Simulation summary

Within HSE06 ΔSCF on r²SCAN+rVV10 geometries, a Hf atom (in Cl2HHfO; bonded to O and 2 Cl, and to 3 O of the surface) of the adsorbed product of the step O-HfCl3* + H2O → O-HfCl2(OH)* + HCl (earlier: HfCl4 binds at O-H and loses Cl as HCl) on surface-hydroxylated m-HfO2(-111) (2.3 OH_t and 2.3 OH_br per nm²) (areal coverage of 0.76 per square nanometer) (remark: its lab check passed, but had no case like this; its calibration, in a metal, may not carry over; the product may have lower forms; less sure for a transition metal in a compound) is found to have a binding energy Eb of the hafnium 4f7/2 level with respect to the vacuum level of the surface without adsorbates (calibrated to one measured line) of 21.87 eV.